Simulation summary

Q: What does HISS give for a C dangling bond (backed by three Si) with added SH near the interface of Al2O3 on 4H-SiC(0001) (1.1 Å into the 4H-SiC from its (000$\bar{1}$) carbon-face interface with Al$_2$O$_3$ (interface 2)) (remark: one site in one model; the glass itself may hold the carrier; a lower structure may be missing; the passivant doesn't stay bonded at the defect; the defect moves or rebonds away from this site; its depth differs with its charge; the same calculation in HSE06 missed its lab check)?
A: The transition level above valence band of 4H-SiC (-1/-2) is 3.37 eV.

Q: What does HISS give for interstitial O near the interface of SiO$_2$ with the ±c faces of 4H-SiC (interface 1, SiO$_2$ against the Si face ((0001)) of 4H-SiC, 7.2 Å into the 4H-SiC, bonded to 1 C and 2 Si when charged +2, to 4 Si when charged -2) (remark: one site in one model; one charge is only metastable; the same calculation in HSE06 missed its lab check)?
A: The transition level above valence band of 4H-SiC (0/-1) is 4.65 eV.